Computed values

Compound, Functional, Remark, σ[ε(+2/0)] across sites at the VBM [eV], σ[ε(+2/+1)] across sites at the VBM [eV], Standard deviation over sites at the valence band maximum of the transition level ε(+2/0) relative to the VBM [eV], Standard deviation over sites at the valence band maximum of the transition level ε(+2/+1) relative to the VBM [eV], Standard deviation over sites at the valence band maximum of the transition level ε(+1/0) relative to the VBM [eV]
self-trapped holes (a peroxide at charge +2) in amorphous InGaZnO4 (cooled at 270 K/ps), HSE06 (relaxed in HSE06), "a learned potential made the glass; not checked against measurements, and a related check on crystals missed", 0.19, 0.24, 0.21, 0.29, 0.22